Calculated properties

| Formula | Space group | System | Functional | Remark | Energy of the true interstitial relative to the lowest-energy configuration, in which it occupies a host site [eV] |
|---|---|---|---|---|---|
| Ta4N5 | I4/m | Bi_i diffusion | RPBE on r²SCAN geometries | not checked against measurements | 0.90 |